Simulation summary

ScRuC2 [P4/nmm, #129] by hybrid DFT (HSE06) -> density of states within about 0.2 eV of the Fermi energy 0.443 states/eV per atom, Hill-averaged shear modulus GH 51.47 GPa, Hill-averaged Young's modulus 143.1 GPa, second-order elastic constant C11 282.8 GPa, second-order elastic constant C12 173.2 GPa, second-order elastic constant C13 172.6 GPa